LiScO2 (I41/amd), O_i center
functional: r2SCAN with HSE06 band edges
remark: further charges may be stable
unpaired electron count at charge +2: 2
unpaired electron count at charge +1: 1
unpaired electron count at charge 0: 0.00
unpaired electron count at charge -2: 0.00